Simulation summary

A-type La2O3, (H_i–Al_La) defect complex, charge 0, spin 1/2, about C1 symmetry, nucleus: La with 7 O at 2.33 to 2.75 Å, 3.86 Å from the atom with the most spin by PBEsol on HSE06 geometries (remark: this charge is never the stable one; the cell is far too small for this state; the isotropic part lacks core polarization) -> isotropic ¹³⁹La hyperfine coupling a 24.7 MHz, axial ¹³⁹La hyperfine coupling b (A∥ = a + 2b) -0.34 MHz